Computed values

At the DFT-PBEsol level, bismuth incorporated on the germanium sublattice (Bi_Ge) in Ga₂MgGeN₄ (No. 25) (at a (001) biaxial strain of +2% (ordered structure's axes), site fraction 1/4) shows a substitutional energy of 3.53 eV.
At the DFT-PBEsol level, the (100) surface plane of KAuS (potassium gold sulfide) (No. 63) (slab thickness = 6.3 Å) shows an E_surf of 0.20 J/m².
According to DFT-PBEsol, Al2GaBAs4 (P-42m) has a Vickers hardness (empirical model) of 7.485 GPa, a v_L (polycrystal) of 5.789 km/s, a transverse wave speed c_T in a polycrystalline solid of 3.342 km/s and a Debye temperature derived from elastic moduli of 404.9 K.
According to DFT-PBEsol, the (010) surface of Au2Ag (Immm) (6.1 Å film) has an E_surf of 1.17 J/m².